a learned potential, harmonic, on a structure that the potential relaxed and DFT didn't predicts that DyCo3Si2 (dysprosium cobalt silicide) (Imma, No. 74) has a MLIP-predicted lowest ω_opt(Γ) (< 0 if imaginary) of 75 cm⁻¹, a highest Γ-point phonon frequency without LO-TO splitting (machine-learning potential) of 461 cm⁻¹, a minimum phonon frequency over cell-doubling q-points with a machine-learned interatomic potential (negative values denote imaginary frequencies) of 49 cm⁻¹, a largest imaginary phonon frequency from a machine-learning potential (given as negative, 0 if none) of 0 cm⁻¹, a highest phonon frequency from a machine-learned interatomic potential of 473 cm⁻¹ and a mean phonon frequency ⟨ω⟩ (MLIP) of 245 cm⁻¹.
DFT (PBEsol) gives MgTaB4 (magnesium tantalum boride) (P6/mmm, No. 191) a theoretical density of 7.41 g/cm^3, an E_hull (compound itself excluded from the hull) of 37 meV/atom and a Fermi-level density of states of 0.29 per eV per atom.
DD-r2SCANH with spin-orbit coupling gives Ca2Ge7O16 (P-4b2, No. 117) a DD-r²SCANH direct–fundamental gap difference E_g,dir − E_g of 0.02 eV.
r2SCAN meta-GGA predicts that a (110) slab of face-centered cubic zinc metal has a surface formation energy of 0.70 J/m2. In experiments on Zn (phase not stated), the mean surface energy is 0.868 J/m² (at melting point, in argon, zero creep).
r2SCAN meta-GGA gives the Sr-Ir-In compound SrIrIn4 (Pmma, No. 51) a heat of formation of -0.48 eV per atom.
r2SCAN0 gives GaSiO3 (I41/a) an average volume per atom of 15.7 A^3/atom.
HSE06 hybrid DFT gives CdZnSn2Sb4 (cadmium zinc tin antimonide) (I-4, No. 82) a computed lowest direct bandgap of 0.36 eV.
r2SCAN meta-GGA predicts that YS2 (Immm) has a heat of formation of -1.98 eV per atom.